Computed values

- Si2TeS3 (Cm, monoclinic): LDA harmonic average of the effective mass of holes over crystal directions 1.556 m_e, highest phonon frequency at q = 0 for the cell used in the calculation 587.0 cm⁻¹
- 1T-PdTe2, uniaxially strained by -1.5% along [0001]: PBEsol lowest Γ-point phonon frequency excluding acoustic modes (imaginary reported as negative) 79.84 cm⁻¹